## Y6MoO12 (space group R-3, rhombohedral)
B1WC results
theoretical band gap: 3.80 eV

## Hf2Cu2AlSiAs2 (space group P-4m2)
DFT-HSE06 results
theoretical band gap: 0.00 eV

## ZrPtNi3Pd (space group Cc)
DFT-HSE06 results
theoretical band gap: 0.00 eV

## CaIrAl4Si2 (space group P4/mmm, tetragonal)
DFT-HSE06 results
theoretical band gap: 0.00 eV

## PbHfS3 (space group R3c, rhombohedral)
DFT-HSE06 results
theoretical band gap: 1.91 eV

## Cu3In (space group Fm-3m)
DFT-HSE06 results
theoretical band gap: 0.00 eV

## C49 zirconium disilicide
HSE12s+SOC results
theoretical band gap: 0.00 eV
measured: band gap = 0 eV (metallic, no gap)

## HfTiAsSb (space group P63mc, hexagonal)
DFT-HSE06 results
theoretical band gap: 0.00 eV

## CdAlPTe (space group R3m, rhombohedral)
DFT-r2SCAN results
theoretical band gap: 0.92 eV

## C3H12GaN (space group R3m, rhombohedral), 8 GPa
rev-vdW-DF2 results
theoretical band gap: 5.01 eV

## CaPd4O8 (space group R-3m, rhombohedral), in the unit cell of CaNi4O8
PBEsol+DMFT results
theoretical band gap: 0.00 eV

## Ge2SnSSe2 (space group C2, monoclinic)
DFT-r2SCAN results
theoretical band gap: 0.00 eV

## C28H24N2O4S4 (space group P-1, triclinic)
DD-r2SCANH results
theoretical band gap: 2.80 eV

## MgBeZn2O4 (space group I-42m, tetragonal)
N12-SX results
theoretical band gap: 4.12 eV

## MgAg2SnSe4 (space group I-42m, tetragonal), (110) plane strained biaxially by -1.5%
DFT-HSE06 results
theoretical band gap: 1.04 eV

## sulfur (S) (space group P41212, tetragonal), 4 GPa
MVS results
theoretical band gap: 0.00 eV
measured: S (native sulfur, Fddd) at ambient pressure: band gap = 2.6 eV (approximate)